We ran DFT-r2SCAN on VNiRuPt (Pmmm) and found that its Curie temperature is 579 K, its mean field temperature is 648 K, its Curie Weiss temperature is 648 K, its magnon bandwidth is 524 meV, its spin wave stiffness is 3430 meV Å² and its exchange stiffness is 17 pJ/m.
When BaAu$_{2}$Ga$_{5}$ (Immm) is calculated with DFT-r2SCAN, the quadrupole coupling size (Au) is 104 MHz and the highest NQR line (Au) is 52.3 MHz.
When EuBe$_{13}$ (Fm-3c) is calculated with r²SCAN+U, the Curie temperature is 25 K, the mean field temperature is 28 K, the Curie Weiss temperature is 28 K and the magnon bandwidth is 3.4 meV.
When Cs3NaOs2O9 (P63/mmc) is calculated with DFT-r2SCAN, the quadrupole coupling size (Os) is 338 MHz and the highest NQR line (Os) is 169 MHz.
When NiPdCu (I4mm) is calculated with DFT-r2SCAN, the states at Fermi level is 0.94 per eV per atom and the unenhanced Sommerfeld coefficient is 6.66 mJ/(mol K²).
When Mn(SCN)$_{2}$ (C2/m) is calculated with r²SCAN+SOC, the orbital moments (spins along [−0.45 0 1], Mn) is 0.004 μB and the orbital moments (spins along b, Mn) is 0.001 μB.
When Ni(CO3)(O2) (P1) is calculated with r²SCAN+U+rVV10, the volume is 11 Å³/atom.
When holes in Y$_{2}$Zr$_{8}$O$_{19}$ (P-4m2) is calculated with HSE06+SOC (remark: The holes are so heavy that they may hop rather than move in bands, which the calculation assumes), the highest power factor over relaxation time (300 K) is 3.7 ×10¹⁰ W/(m K² s), the highest power factor over relaxation time (600 K) is 11 ×10¹⁰ W/(m K² s) and the highest power factor over relaxation time (900 K) is 19 ×10¹⁰ W/(m K² s).
When V$_{4}$FeGe$_{3}$ (I4/mcm) is calculated with r²SCAN+SOC, the magnetic anisotropy constant is 0.10 MJ/m³, the magnetic anisotropy energy is 0.014 meV per magnetic atom, the magnetic anisotropy field is 0.85 T, the magnetic hardness parameter is 1.19 and the bound on the energy product is 18 kJ/m³.
We ran DFT-r2SCAN on TiIr on GaN(10-10) and found that its interface energy is 0.65 J/m².
We ran DFT-r2SCAN on ZrIrIn$_{2}$ (Cmcm) and found that its field gradient Vzz (Ir) is 18.4 ×10²¹ V/m² and its field gradient's asymmetry (Ir) is 0.15.
We ran DFT-r2SCAN on In$_{5}$Pb$_{3}$ (P4/mmm) and found that its energy above hull is 20 meV/atom.
We ran DFT-r2SCAN on AgSc(SeO$_{4}$)$_{2}$ (C2/m) and found that its rms displacement along one axis at 298 K (Ag) is 0.179 Å, its rms displacement along one axis at 298 K (Sc) is 0.101 Å, its rms displacement along one axis at 298 K (Se) is 0.101 Å and its rms displacement along one axis at 298 K (O) is 0.139 Å.
When cubic perovskite LaCuO$_{3}$ is calculated with DFT-r2SCAN, the field gradient Vzz (Cu) is 0.00 ×10²¹ V/m².
We ran HSE06+SOC on Ge$_{2}$As$_{2}$Se$_{5}$ (P-3m1) and found that its undoped conductivity over relaxation time (300 K) is 9.9e-06 ×10¹⁸ per Ω m s.
When a W-on-In antisite defect in In$_{6}$WO$_{12}$ (R-3) (in the growth environment that most promotes this defect) is calculated with r²SCAN with HSE06 band edges (remark: further charges may be stable), the formation energy with Fermi level at valence band top (charge +3) is -8.49 eV and the formation energy with Fermi level at valence band top (charge +2) is -5.45 eV.
We ran DFT-r2SCAN on Rb$_{3}$K$_{2}$UO$_{6}$ (C2/m) and found that its nearest neighbours (U–O) is 2.07 Å, its nearest neighbours (K–O) is 2.75 Å and its nearest neighbours (Rb–O) is 2.77 Å.
We ran r²SCAN with HSE06 band edges on a Li-on-Nb antisite defect in Li$_{3}$NbO$_{4}$ (P2/c) (in the growth environment that most promotes this defect) and found that its formation energy with Fermi level in mid gap is 2.71 eV.
We ran DFT-PBEsol on CaRhO$_{3}$ (Cmcm) and found that its currents spin polarisation towards the majority is -71 %.
We ran DFT-HSE06 on a Se monovacancy in ullmannite-type IrSbSe (P2$_{1}$3) and found that its transition level above valence band (+2/+1) is 0.44 eV, its transition level below conduction band (+2/+1) is 1.46 eV, its transition level above valence band (+1/0) is 0.53 eV and its transition level below conduction band (+1/0) is 1.38 eV.
When Y$_{3}$ScMg$_{6}$ (P2$_{1}$/m) is calculated with DFT-r2SCAN, the field gradient Vzz (Sc) is -0.51 ×10²¹ V/m², the field gradient's asymmetry (Sc) is 0.44, the quadrupole coupling size (Sc) is 2.70 MHz and the highest NQR line (Sc) is 0.566 MHz.
We ran DFT-r2SCAN on a neutral La monovacancy in LaPd$_{2}$Ga$_{2}$ (P4/nmm) (lanthanum chemical potential at its upper limit) and found that its unrelaxed formation energy is 4.11 eV.
We ran r²SCAN+rVV10 on amorphous Sb37S63 and found that its mean coordination is 2.420 and its formation energy is -0.195 eV/atom.
We ran r²SCAN+SOC on Hf$_{3}$Fe$_{8}$Sn (R3m) and found that its orbital moments (spins along a, Sn) is 0.008 μB.